First-principles data

DFT (LDA) predicts that Ba2CaTe3 [P-3m1] has a lowest zone-centre optic mode frequency (negative when imaginary) of 61.21 cm^-1.